First-principles data

With LDA, we obtain for the (100) facet of Ni4GeSi in Pmn21 (3.7 Å thick) a mean density of states in a window of roughly ±0.2 eV centred on EF of 0.988 states/eV per atom.